According to r2SCAN+rVV10, a surface Co atom (bonded to 9 Co, and to C of the adsorbate; level with the adsorbate-free surface's top heavy atom; one of 3 alike) beside reacted SiMe3Cl (split into C2H6Si (on Co), CH3 (on Co) and Cl (on Co)) on bare (0001)-oriented cobalt surface (at a coverage of 1.19/nm²) (remark: other products may be lower) has a d_min(Co–Co) of 2.42 angstrom, a Co-Co bond length (max) of 2.49 angstrom and a d(Co–C_ads) of 2.16 angstrom.